Simulation summary

* O6Sc4Sr (Cmcm, orthorhombic): DFT (r2SCAN) surface energy for the energetically favored orientation and termination 0.76 J/m^2, work function Φ for the most stable facet and termination 2.75 eV
* Bi2Mg3O6 (C2/m, monoclinic): a fit to the RPA's screening (on r²SCAN's bands) screening parameter μ 1.22 Å⁻¹